DFT results

| Formula | Symmetry | System | Theory | Remark | Result |
|---|---|---|---|---|---|
| Mg₂RhAl₃ | P6₃/mmc, no. 194 | - | MVS | - | density of states within about 0.4 eV of the Fermi level 0.374 states/eV per atom |
| HfWTi₂O₈ | P-4m2, no. 115 | - | r²SCAN | - | density of states within about 0.4 eV of the Fermi level 0.238 states/eV per atom |
| Co₂NiAg | I4/mmm, no. 139 | Pb_Ag defect, substituted fraction x = 1/9 | PBEsol | - | density of states within about 0.4 eV of the Fermi level 1.270 states/eV per atom; spin polarisation near the Fermi level -72.17 %; largest spin moment on one atom 1.756 μB |
| Fe2CoAl4 | I4/mmm | neutral Fe vacancy, 28-atom cell | HISS | doubtful: the average over energy may be far from the value at the Fermi level itself, and can even change the other way | density of states within about 0.4 eV of the Fermi level 0.262 states/eV per atom |
| Hf₂ZrN₂ | R3m, no. 160 | H_N defect (next to 3 Hf and 3 Zr), substituted fraction x = 1/14 | PBEsol | - | density of states within about 0.4 eV of the Fermi level 0.477 states/eV per atom |
| ζ′-Au₅Sn | - | Na_Sn defect, substituted fraction x = 1/4 | HISS | doubtful | density of states within about 0.4 eV of the Fermi level 0.270 states/eV per atom |
| Nb₄ZnC₂P | P-6m2, no. 187 | neutral Nb_Zn defect, supercell of 32 atoms | HSE06 | - | density of states within about 0.4 eV of the Fermi level 0.293 states/eV per atom |
| Ag₆ZnSn₂ | Immm, no. 71 | - | HSE06 | - | density of states within about 0.4 eV of the Fermi level 0.288 states/eV per atom |